First-principles data

When PuOs2 (Fd-3m, no. 227) is calculated with SOGGA, the elastic tensor component C44 is 49.32 GPa, the largest single-site spin moment (m_max) is 4.651 μB, the Hill-averaged Poisson ratio is 0.425, the longitudinal acoustic velocity (polycrystalline average) is 3.906 km s⁻¹, the transverse sound velocity vt of the polycrystalline aggregate is 1.409 km s⁻¹ and the θD from elastic constants is 184.8 K.
We ran PBEsol on MgZn2O3 (I-4m2) (+1% biaxial strain in the (110) plane) and found that its lattice parameter a is 3.234 Å, its unit cell dimension c is 13.66 Å, its calculated density is 4.723 g/cc, its average nearest-neighbour interatomic distance is 1.975 Å, its d_min(Mg–first shell) is 1.970 Å and its longest Mg bond length in the first coordination shell is 1.970 Å.